We ran transition-state theory with Eckart tunneling on CCSD(T)//ωB97X-D3(BJ) on the bimolecular gas-phase abstraction step CF3 + SiHCl3 → CHF3 + SiCl3 (remark: this method's rates of abstraction were about tenfold off measurements) and found that its log10 of the rate constant in cm³ molecule⁻¹ s⁻¹ (400 °C, high-pressure limit) is -15.9.
We ran transition-state theory with Eckart tunneling on ωB97M-V//ωB97X-D3(BJ) on the gas-phase reaction Ru(acac)2(CO)2 + C6H5OH → Ru(OC6H5)(acac)(CO)2 + Hacac (second reactant: a molecular model of a phenolic hydroxyl; surface modeled: an oxidised carbon mask, or a resist; Hacac: acetylacetone (enol), acac: acetylacetonate) (remark: not checked against measurements; in ωB97M-V at 300 °C it's limited by the products' separation, so only an upper bound; the new group bends back onto the metal, which a surface may not allow) and found that its log10 of the rate constant in cm³ molecule⁻¹ s⁻¹ (100 °C, high-pressure limit) is -24.8, its log10 of the rate constant in cm³ molecule⁻¹ s⁻¹ (200 °C, high-pressure limit) is -21.4, its log10 of the rate constant in cm³ molecule⁻¹ s⁻¹ (300 °C, high-pressure limit) is -19.2 and its log10 of the rate constant in cm³ molecule⁻¹ s⁻¹ (400 °C, high-pressure limit) is -17.7.